| Crystal | System | Method | Remark | Result |
|---|---|---|---|---|
| the reaction SiH2I* → SiH2* + I* on Si-terminated C49-TiSi2(021) (axes a < c < b) | - | RPBE//rev-vdW-DF2 | - | activation barrier from the adsorbed reactant 0.65 eV |
| the reaction Al(CH3)2ClI* → Al(CH3)2I* + Cl* on Al-terminated γ-TiAl(110) | - | RPBE//rev-vdW-DF2 | a lower path, on which other bonds change too, may exist; a reactant or product has no intact minimum; further bonds break past the saddle | activation barrier from the adsorbed reactant 0.90 eV |
| reaction Ru(dmbd)(CO)3* → Ru(dmbd)(CO)2* + CO* on Ru(0001) precovered with 1.3 dmbd per nm² | 1.59 nm² cell, dmbd: 2,3-dimethylbutadiene | r²SCAN+rVV10//rev-vdW-DF2 | the same calculation in rev-vdW-DF2 missed its lab check on clean surfaces' barriers; a ligand is bound by another atom than usual | activation barrier from the adsorbed reactant 0.21 eV |
| reaction Si(CH3)(OC(CF3)(CHC(CF3)(O)))* → hfac* + SiCH3* on Cu(111) | hfac: hexafluoroacetylacetonate | optB88-vdW//rev-vdW-DF2 | the same calculation in rev-vdW-DF2 missed its lab check; the top lies below the separated reactants or products | activation barrier from the adsorbed reactant 0.50 eV |
| reaction SiC* → C* + Si* on Si-terminated TaSi2(10-12) | - | RPBE//rev-vdW-DF2 | the saddle has no imaginary mode on a rigid slab; the surface itself rearranges | activation barrier from the adsorbed reactant 1.22 eV |
| the reaction Al(C2H5)F2* → AlF2* + C2H5* on Al-terminated Al3Ta(110) | - | rev-vdW-DF2 | this method missed its lab check | activation barrier from the adsorbed reactant 0.88 eV; energy of the transition state relative to the gas-phase reactant -1.28 eV |
| the reaction Cu(CH3N(CH3)CH2C(CH3)O)(dmap)* → Cu(dmap)* + CH3N(CH3)CH2C(CH3)O* on Al-terminated θ-CuAl2(001) | dmap: 1-dimethylamino-2-propoxide | RPBE//rev-vdW-DF2 | a bond is so stretched that an adsorbate may be little more than its pieces; an earlier saddle may be higher | activation barrier from the adsorbed reactant 0.62 eV |
| CH₃CHCH₃* → CH₃CCH₃* + H* on W(110) | - | rev-vdW-DF2 | this method missed its lab check | activation barrier from the adsorbed reactant 0.39 eV |
| conversion of Ti(CH₃C(CH₃)O) to Ti plus CH₃C(CH₃)O (all adsorbed) on an Al₃Ti(110) slab terminated by Al atoms | - | rev-vdW-DF2 | this method missed its lab check | activation barrier from the adsorbed reactant 1.48 eV |
| the reaction Mo(NH)(OH)* → Mo(H2O)N* on Mo/N-terminated β-Mo2N(001) | - | optB88-vdW//rev-vdW-DF2 | the same calculation in rev-vdW-DF2 missed its lab check | activation barrier from the adsorbed reactant 2.33 eV |
| reaction MoHCp(CO)3* → MoH(CO)3* + (Cp)* on Mo(110) | - | rev-vdW-DF2 | this method missed its lab check; it probably has a faster way to split; only an estimate, as no saddle converged; further bonds break past the saddle | activation barrier from the adsorbed reactant 2.43 eV; energy of the transition state relative to the gas-phase reactant -3.04 eV |
| AlH(N(CH₃)₃)* → AlH* + N(CH₃)₃* on the Rh(111) surface | - | rev-vdW-DF2 | this method missed its lab check | activation barrier from the adsorbed reactant 1.20 eV |
| the reaction Al(N(CH3)2)2(acac)* → Al(N(CH3)2)2* + acac* on Al/Co-terminated CoAl(110) | acac: acetylacetonate | optB88-vdW//rev-vdW-DF2 | the same calculation in rev-vdW-DF2 missed its lab check | activation barrier from the adsorbed reactant 0.86 eV; energy of the transition state relative to the gas-phase reactant -1.72 eV |
| CH₂C(CH)OH* → CH₂COH* + CH* on Ir(111) | - | RPBE//rev-vdW-DF2 | - | activation barrier from the adsorbed reactant 0.56 eV |
| the reaction CH3* → CH2* + H* on Si-terminated ZrSi2(021) (axes c < a < b) | - | RPBE//rev-vdW-DF2 | - | activation barrier from the adsorbed reactant 1.14 eV |
| the reaction Al(CH3)* → Al* + CH3* on Al/Sc-terminated Al3Sc(111) precovered with 13.8 Al per nm² | 1.16 nm² cell | rev-vdW-DF2 | this method missed its lab check on clean surfaces' barriers | activation barrier from the adsorbed reactant 0.87 eV; reverse activation barrier from the separately adsorbed products 0.47 eV; energy of the transition state less that on the clean surface, both relative to the gas -0.09 eV |